{"formula": "C20H20Cu5N6O14", "sg": "P-1, no. 2", "xc": "r2SCAN+rVV10", "effective density of valence states at 300 K [per cm³]": 1.4e+21, "distance to the next valence band of its spin [eV]": 0.06, "distance to the valence top of the other spin [eV]": 0.08}
{"formula": "LiGaUBr6", "sg": "P-31c", "xc": "r2SCAN+U", "effective density of valence states at 300 K [per cm³]": 1.4e+19, "distance to the next valence band of its spin [eV]": 0.11, "distance to the valence top of the other spin [eV]": 0.03}
{"formula": "Li2NpPuN4", "sg": "I-4m2, no. 119", "xc": "DFT-r2SCAN", "effective density of valence states at 300 K [per cm³]": 9.4e+18, "distance to the next valence band of its spin [eV]": 0.47, "distance to the valence top of the other spin [eV]": 0.81}
{"formula": "Li3Ce2PuS6", "sg": "C2/m", "xc": "DFT-r2SCAN", "effective density of valence states at 300 K [per cm³]": 1.3e+21, "distance to the next valence band of its spin [eV]": 0.00, "distance to the valence top of the other spin [eV]": 2.02}
{"formula": "K3Np3HfS8", "sg": "R-3m, no. 166", "xc": "r2SCAN+rVV10", "effective density of valence states at 300 K [per cm³]": 5.7e+19, "distance to the next valence band of its spin [eV]": 0.00, "distance to the valence top of the other spin [eV]": 2.16}
{"formula": "K2Pu(BO3)2", "sg": "R-3m, no. 166", "xc": "DFT-r2SCAN", "effective density of valence states at 300 K [per cm³]": 1.3e+20, "distance to the next valence band of its spin [eV]": 0.28, "distance to the valence top of the other spin [eV]": 0.94}
{"formula": "C12H24B2F8GdNa5O21", "sg": "R32, no. 155", "xc": "r2SCAN+rVV10", "effective density of valence states at 300 K [per cm³]": 1.6e+21, "distance to the next valence band of its spin [eV]": 0.00, "distance to the valence top of the other spin [eV]": 0.00}
{"formula": "LaMgFe2O6", "sg": "P1, no. 1", "xc": "r2SCAN+U", "effective density of valence states at 300 K [per cm³]": 3.8e+19, "distance to the next valence band of its spin [eV]": 0.07, "distance to the valence top of the other spin [eV]": 0.19}
{"formula": "LaU2O6", "sg": "P21", "xc": "r2SCAN+U", "effective density of valence states at 300 K [per cm³]": 3.1e+20, "distance to the next valence band of its spin [eV]": 0.04, "distance to the valence top of the other spin [eV]": 2.33}
{"formula": "LiTl2V3F12", "sg": "R-3m, no. 166", "xc": "r2SCAN+U", "effective density of valence states at 300 K [per cm³]": 2e+20, "distance to the next valence band of its spin [eV]": 0.25}
{"formula": "InCrCl4", "sg": "C2/c, no. 15", "xc": "r2SCAN+U+rVV10", "effective density of valence states at 300 K [per cm³]": 8.9e+19, "distance to the next valence band of its spin [eV]": 0.57, "distance to the valence top of the other spin [eV]": 0.10}
{"formula": "BaNiPuO6", "sg": "P21/c", "xc": "r2SCAN+U", "effective density of valence states at 300 K [per cm³]": 5.4e+20, "distance to the next valence band of its spin [eV]": 0.00, "distance to the valence top of the other spin [eV]": 0.17}
{"formula": "Mn2FeAlO6", "sg": "P1", "xc": "r2SCAN+U", "effective density of valence states at 300 K [per cm³]": 1.3e+20, "distance to the next valence band of its spin [eV]": 0.48, "distance to the valence top of the other spin [eV]": 1.44}
{"formula": "K3CrPu2Te6", "sg": "C2/m, no. 12", "xc": "r2SCAN+rVV10", "effective density of valence states at 300 K [per cm³]": 5.7e+18, "distance to the next valence band of its spin [eV]": 0.46, "distance to the valence top of the other spin [eV]": 0.78}
{"formula": "Ca2MnAl2Si3O13", "sg": "P21/m, no. 11", "xc": "r2SCAN+U", "effective density of valence states at 300 K [per cm³]": 1.7e+21, "distance to the next valence band of its spin [eV]": 0.00, "distance to the valence top of the other spin [eV]": 0.01}
{"formula": "KOsONCl5", "sg": "P21/m", "xc": "r2SCAN+rVV10", "effective density of valence states at 300 K [per cm³]": 7.1e+20, "distance to the next valence band of its spin [eV]": 0.00}
{"formula": "RbSn(SO4)2", "sg": "P-3, no. 147", "xc": "DFT-r2SCAN", "effective density of valence states at 300 K [per cm³]": 2.1e+21, "distance to the next valence band of its spin [eV]": 2.55, "distance to the valence top of the other spin [eV]": 2.52}
{"formula": "Fr2KRuF6", "sg": "Fm-3m, no. 225", "xc": "DFT-r2SCAN", "effective density of valence states at 300 K [per cm³]": 3e+21, "distance to the next valence band of its spin [eV]": 0.00, "distance to the valence top of the other spin [eV]": 0.37}
{"formula": "Y3CrO6", "sg": "R-3, no. 148", "xc": "r2SCAN+U", "effective density of valence states at 300 K [per cm³]": 5.4e+20, "distance to the next valence band of its spin [eV]": 0.00, "distance to the valence top of the other spin [eV]": 1.14}
{"formula": "CuMgPu2O8", "sg": "Cmmm, no. 65", "xc": "DFT-r2SCAN", "effective density of valence states at 300 K [per cm³]": 1.7e+20, "distance to the next valence band of its spin [eV]": 0.04, "distance to the valence top of the other spin [eV]": 0.55}
{"formula": "Ca2V3O8", "sg": "C2/m", "xc": "r2SCAN+U", "effective density of valence states at 300 K [per cm³]": 2.8e+20, "distance to the next valence band of its spin [eV]": 0.03, "distance to the valence top of the other spin [eV]": 1.67}
{"formula": "Na2NiPdF8", "sg": "Cmmm, no. 65", "xc": "r2SCAN+U", "effective density of valence states at 300 K [per cm³]": 1.1e+21, "distance to the next valence band of its spin [eV]": 0.08, "distance to the valence top of the other spin [eV]": 0.01}
{"formula": "Li2Mn3CrO8", "sg": "C2/m, no. 12", "xc": "r2SCAN+U", "effective density of valence states at 300 K [per cm³]": 8.4e+19, "distance to the next valence band of its spin [eV]": 1.78, "distance to the valence top of the other spin [eV]": 0.79}
{"formula": "C16H14FeN6S4", "sg": "P-1", "xc": "r2SCAN+rVV10", "effective density of valence states at 300 K [per cm³]": 4.6e+20, "distance to the next valence band of its spin [eV]": 1.82, "distance to the valence top of the other spin [eV]": 1.04}
{"formula": "CH3EuO7S", "sg": "P41, no. 76", "xc": "r2SCAN+rVV10", "effective density of valence states at 300 K [per cm³]": 1.6e+21, "distance to the next valence band of its spin [eV]": 0.00, "distance to the valence top of the other spin [eV]": 0.15}
{"formula": "Li3Ce2USe6", "sg": "C2/m, no. 12", "xc": "DFT-r2SCAN", "effective density of valence states at 300 K [per cm³]": 6.7e+20, "distance to the next valence band of its spin [eV]": 0.00, "distance to the valence top of the other spin [eV]": 1.78}
{"formula": "Cs3La2PuTe6", "sg": "C2/m", "xc": "r2SCAN+rVV10", "effective density of valence states at 300 K [per cm³]": 9.2e+19, "distance to the next valence band of its spin [eV]": 0.00, "distance to the valence top of the other spin [eV]": 0.44}
{"formula": "CsMoBr6", "sg": "C2/c, no. 15", "xc": "r2SCAN+U+rVV10", "effective density of valence states at 300 K [per cm³]": 6.9e+19, "distance to the next valence band of its spin [eV]": 0.03, "distance to the valence top of the other spin [eV]": 0.24}
{"formula": "BaGa2UCl8", "sg": "Pmmm, no. 47", "xc": "r2SCAN+rVV10", "effective density of valence states at 300 K [per cm³]": 3e+19, "distance to the next valence band of its spin [eV]": 0.30, "distance to the valence top of the other spin [eV]": 0.25}
{"formula": "CrSbSe", "sg": "P213, no. 198", "xc": "DFT-r2SCAN", "effective density of valence states at 300 K [per cm³]": 8.5e+19, "distance to the next valence band of its spin [eV]": 0.15, "distance to the valence top of the other spin [eV]": 0.12}
{"formula": "ZnNiCoO(PO4)2", "sg": "Pnma, no. 62", "xc": "r2SCAN+U", "effective density of valence states at 300 K [per cm³]": 1.9e+20, "distance to the next valence band of its spin [eV]": 0.00, "distance to the valence top of the other spin [eV]": 0.23}
{"formula": "Na3Ca2TcO6", "sg": "C2/m, no. 12", "xc": "DFT-r2SCAN", "effective density of valence states at 300 K [per cm³]": 4.8e+20, "distance to the next valence band of its spin [eV]": 0.03, "distance to the valence top of the other spin [eV]": 1.62}